We ran WC on the (11-20) surface of Sn2GeSe3 (P3m1) (8.2 Å film) and found that its ionization potential is 4.72 eV.
We ran HSE06 hybrid DFT on a substitutional zirconium impurity at the scandium site (ZrSc) (8-fold site) in Ag1 Pd1 Pt2 Sc4 (R-3m) (sublattice concentration 1/16) and found that its density of states within about 0.4 eV of the Fermi level is 0.513 states/eV per atom.
When Zr substituting for Y (3-fold site) in Y2PTe (R3m) (1 in 14) is calculated with vdW-DF3-opt1, the density of states within about 0.4 eV of the Fermi level is 0.426 states/eV per atom.
When a (010)-oriented La2 N4 W1 surface (Fddd) (13.3 Å thin film) is calculated with BEEF-vdW, the electron affinity is 3.29 eV.
We ran DFT (PBEsol) on a (110)-oriented Ir1 Rh3 surface (Pmmm) (4.4 Å thin film) (remark: doubtful) and found that its density of states within about 0.2 eV of the Fermi level is 1.606 states/eV per atom.
When Mg6 S1 Se5 (C2/m) is calculated with r2SCAN meta-GGA, the lattice constant a is 6.649 Å, the lattice constant b is 11.52 Å and the lattice constant c is 6.647 Å.
When a (010)-oriented Ir5 Pt1 Sc6 surface (Cmmm) (19.9 Å thin film) is calculated with DFT (PBEsol), the work function is 4.09 eV.
When a (010)-oriented Al1 Zn1 Zr2 surface (Amm2) (8.4 Å thin film) is calculated with BEEF-vdW (remark: doubtful: it includes the strain energy of another functional's geometry), the surface energy is 1.79 J/m².
When a neutral Ru-on-W antisite in WRu5Si4 (P4/mmm) (40-atom cell) is calculated with r2SCAN meta-GGA, the density of states within about 0.4 eV of the Fermi level is 0.255 states/eV per atom.
When Br1 Cl1 Sn1 (Pnma) is calculated with r2SCAN+rVV10, the lattice constant a is 8.299 Å, the lattice constant b is 4.181 Å and the lattice constant c is 9.818 Å.
When a substitutional silver impurity at the manganese site (AgMn) (7-fold site) in Mn1 Se1 (Pmm2) (sublattice concentration 1/12) is calculated with r2SCAN meta-GGA (remark: doubtful: the moment doesn't fit the electron count, so bands are partly filled on this k-mesh), the net spin moment of the cell is 4.5 μB and the largest spin moment on one atom is 4.384 μB.
When Nb2RuCo3 (P63/mmc) is calculated with PBEsol+DMFT, the largest lasting moment of a d shell in the paramagnet is 0.323 μB, the largest instantaneous moment of a d shell is 1.757 μB and the mass enhancement of the quasiparticles is 1.416.
We ran rVV10 on Cr1 S5 Se1 Ta2 (Cm) and found that its bulk modulus is 48 GPa.
When a (101)-oriented La2 O2 Sn3 Y4 surface (I4/mmm) (4.6 Å thin film) is calculated with r2SCAN+rVV10, the work function is 2.75 eV.
When Bi1 Mn1 Na1 (P4/nmm) is calculated with AM05+U, the largest spin moment on one atom is 4.341 μB. In the lab, Bi1 Mn1 Na1 (P4/nmm) shows an ordered moment of 4.58 μB (PbFCl type, for Mn, extrapolated to 0 K).
When a substitutional nitrogen impurity at the oxygen site (NO) (site 1 of 3) in Ca1 O4 Se1 (Cmce) (sublattice concentration 1/16) is calculated with revPBE0, the computed widest gap near the Fermi level is 3.713 eV, the computed gap between filled and empty levels is 3.713 eV, the net spin moment of the cell is 1 μB and the largest spin moment on one atom is 0.590 μB.
We ran SevenNet-0+D3(BJ) (machine-learned potential) on Y2ScAg3S6 (P31m) and found that its highest zone-centre vibration of the computed cell is 320.7 cm⁻¹ and its energy of mixing from YAgS2 and ScAgS2 in the P3m1 structure is 6.098 meV/atom.
We ran DFT (PBEsol) on a substitutional palladium impurity at the gold site (PdAu) (site 1 of 2) in Ag12 Au3 Cu1 (P4/mmm) (sublattice concentration 1/6) and found that its substitution energy is -0.03 eV.
We ran LAK on Ge2TiSiO8 (Pmmm) (remark: doubtful: it includes the strain energy of another functional's geometry) and found that its energy of formation is -2.44 eV per atom.
When TiPd7Cu4 (P-3m1) is calculated with EAM (force field), the elastic constant C11 is 215.0 GPa, the elastic constant C12 is 124.3 GPa, the elastic constant C13 is 93.98 GPa, the elastic constant C33 is 248.0 GPa and the elastic constant C44 is 17.69 GPa.
We ran r2SCAN+rVV10 on a substitutional tin impurity at the indium site (SnIn) (site 2 of 3) in Cu6 In6 La1 (C2/m) (sublattice concentration 1/12) and found that its substitution energy is 0.25 eV.
When Bi substituting for Se (site 1 of 3) in Be2Zn5S4Se3 (R3m) (1 in 9) is calculated with r2SCAN meta-GGA, the lattice constant a is 3.799 Å, the lattice constant c is 66.17 Å, the mean distance from the doped site to its 4 nearest neighbours is 2.543 Å and the change in volume per atom is 1.603 %.
We ran HSE06 hybrid DFT on KHS (Cmcm) and found that its computed band gap is 4.28 eV.
When CdHg3S2Te2 (Amm2) is calculated with PET-MAD-S 1.6 (machine-learned potential), the shear modulus (Hill average) is 12.55 GPa, the Young's modulus (Hill average) is 34.50 GPa, the Poisson's ratio (Hill average) is 0.375, the longitudinal speed of sound in a polycrystal is 2.983 km/s, the transverse speed of sound in a polycrystal is 1.335 km/s and the elastic Debye temperature is 143.6 K.
We ran r2SCAN+D3(BJ) on a substitutional germanium impurity at the silicon site (GeSi) in wurtzite-derived BeSiN₂ (sublattice concentration 1/8) (remark: doubtful: it includes the strain energy of another functional's geometry) and found that its substitution energy is 2.67 eV.
When the (110) surface of Ca5Mg (P4/mmm) (11.1 Å film) is calculated with SevenNet-l3i5 (machine-learned potential), the surface energy is 0.31 J/m².
When the (10-10) surface of Sc3Ga4Ge2 (P-62m) (5.9 Å film) is calculated with r2SCAN meta-GGA, the work function is 3.50 eV.
When a substitutional antimony impurity at the silicon site (SbSi) in O3 Si1 Zn1 (Ibam) (sublattice concentration 1/12) is calculated with HISS, the computed widest gap near the Fermi level is 2.760 eV, the computed gap between filled and empty levels is 2.569 eV, the net spin moment of the cell is 1 μB and the largest spin moment on one atom is 0.200 μB.
When a (100) film of SrZnAsF (about 8 Å thick, with Bi for the outermost As) is calculated with r2SCAN meta-GGA, the computed smallest direct gap is 0.327 eV.
We ran r2SCAN meta-GGA on Cu2 Sc1 Si1 (Cmcm) and found that its lattice constant a is 3.848 Å, its lattice constant b is 9.475 Å and its lattice constant c is 6.356 Å.
We ran PET-OMat-S (machine-learned potential) on a neutral helium interstitial (Heᵢ) in Ge1 Ni1 Pd1 (P4/nmm) (24-atom supercell, referenced to the pure elements) and found that its defect formation energy is 24.20 eV.
We ran r2SCAN meta-GGA on Ba2Au5Ge3 (P-4m2) and found that its lattice constant a is 4.741 Å and its lattice constant c is 10.52 Å.